Crystal  Space group  Theory  Result
KTlCuBr4  P-1  r2SCAN+U+rVV10  distance to the convex hull 35 meV per atom; ρ 4.86 g/cm³; DFT+SOC formation energy -0.974 eV per atom
NaAg2SnF8  P2/m, no. 10  r2SCAN+rVV10  EFG tensor eigenvalue V_zz for Na -1.95 ×10²¹ V/m²; sodium electric field gradient (EFG) asymmetry parameter 0.45; size of the Na NMR quadrupolar coupling C_Q 4.90 MHz; highest nuclear quadrupole resonance frequency of sodium 2.53 MHz; EFG tensor eigenvalue V_zz for Ag -8.10 ×10²¹ V/m²; silver electric field gradient (EFG) asymmetry parameter 0.98
Fe3InSnS2  R-3m, no. 166  r2SCAN  Fe 3d orbital occupancy per atom 6.7; occupied Fe 3d band centre relative to E_F -2.81 eV; In 5s orbital occupancy per atom 1.4; occupied In 5s band centre relative to E_F -5.44 eV; In 5p orbital occupancy per atom 2.0; Sn 5s orbital occupancy per atom 1.6
epsilon-niobium nitride  P6_3/mmc, no. 194  r2SCAN  width of the hyperbolic region 0.00 eV; average interband contribution to Im(ε) in the 800–2500 nm range 72
ScHf2AlC  P4/mmm  r2SCAN  reflectance (λ = 450 nm) 56 %; reflectance (λ = 550 nm) 50 %; reflectance (λ = 633 nm) 47 %; reflectance (λ = 650 nm) 46 %
Co-Cl boracite (Co3B7O13Cl)  R3c, no. 161  r2SCAN+U  largest sphere-integrated spin magnetic moment 2.60 μB; avg. spin splitting (VBM − 1 eV to VBM) 0.020 eV; splitting between spin-up and spin-down bands averaged over the bottom 1 eV of empty states 0.008 eV; altermagnetic stabilisation energy, min E_other − min E_AM 0.5 meV per magnetic atom
Sr2PdPtGa4  Amm2, no. 38  r2SCAN  mean Bader atomic volume of strontium 19.7 Å^3; mean Bader atomic volume of palladium 23.1 Å^3; mean Bader atomic volume of platinum 26.2 Å^3; mean Bader atomic volume of gallium 21.3 Å^3
YAuSe2  Pc, no. 7  r2SCAN  Bader partial charge averaged over Y sites 1.93 e; Bader partial charge averaged over Au sites -0.15 e; Bader partial charge averaged over Se sites -0.89 e
L10 VPt  -  r2SCAN  volume-normalised absorption cross-section of a small spherical particle in water over 400–700 nm 8.8 μm²/μm³; volume-normalised absorption cross-section of a small spherical particle in water over 700–1350 nm 3.7 μm²/μm³
TiV2Se6  C2/m, no. 12  r2SCAN+rVV10  atomic volume 21.5 Å^3/atom
Zr2CrZn16  R3m, no. 160  r2SCAN  electronic density of states at the Fermi level N(E_F) 0.24 per eV per atom
BaAl2TiO6  C2/c, no. 15  r2SCAN  size of the Al NMR quadrupolar coupling C_Q 2.60 MHz; highest nuclear quadrupole resonance frequency of aluminum 0.748 MHz; EFG tensor eigenvalue V_zz for Ti -5.73 ×10²¹ V/m²; titanium electric field gradient (EFG) asymmetry parameter 1; size of the Ti NMR quadrupolar coupling C_Q 34.2 MHz; highest nuclear quadrupole resonance frequency of titanium 6.55 MHz